Calculated properties

r2SCAN+rVV10 gives LiAuSn (P63/mmc) a density of states within about 0.2 eV of the Fermi level of 0.232 states/eV per atom.

WC predicts that TaCoIrAl (Pmmm) (on the lattice of TaRuIrAl) has a density of states within about 0.2 eV of the Fermi level of 0.676 states/eV per atom, a mean Fermi velocity of 3.788 10⁵ m/s, a spin polarisation near the Fermi level of 25.70 % and a largest spin moment on one atom of 0.882 μB.

LDA+U predicts that NdNi4Ag (F-43m) (remark: doubtful: the run may have ended in a false, metastable or unconverged electronic or spin state) has a density of states within about 0.2 eV of the Fermi level of 2.554 states/eV per atom, a spin polarisation near the Fermi level of 81.48 % and a largest spin moment on one atom of 2.978 μB.

WC predicts that Ta5Nb (P4/mmm) has a density of states within about 0.2 eV of the Fermi level of 1.417 states/eV per atom.

HSE predicts that Mo2Ru (P4/mmm) has a density of states within about 0.2 eV of the Fermi level of 0.923 states/eV per atom.

TASK predicts that PtGaSi (P4/nmm) has a density of states within about 0.2 eV of the Fermi level of 0.283 states/eV per atom.

r²SCAN predicts that Ta2CB (P-3m1) (on the lattice of Ta2CN) has a density of states within about 0.2 eV of the Fermi level of 0.614 states/eV per atom.

OFR2 gives Sr2CaAg3 (P4/mmm) a density of states within about 0.2 eV of the Fermi level of 0.773 states/eV per atom.

r2SCAN+SOC gives LaRu2Zn2C (P4/mmm) a density of states within about 0.2 eV of the Fermi level of 0.480 states/eV per atom.

SOGGA gives hexagonal YSi2 (+1.6% uniaxial strain along [0001]) a density of states within about 0.2 eV of the Fermi level of 0.574 states/eV per atom, a mean Fermi velocity of 7.024 10⁵ m/s and a uniaxial stress, positive in tension of 1.930 GPa.

LDA (VWN) gives BaMgIn3 (I-4m2) (-0.5% biaxial strain in the (001) plane) a density of states within about 0.2 eV of the Fermi level of 0.332 states/eV per atom.

r²SCAN gives ZrCo2P2 (P-3m1) (+3% uniaxial strain along [11-20], other dimensions held) a density of states within about 0.2 eV of the Fermi level of 0.824 states/eV per atom, an energy relative to the unstrained cell of 10.88 meV/atom and a uniaxial stress, positive in tension of 8.157 GPa.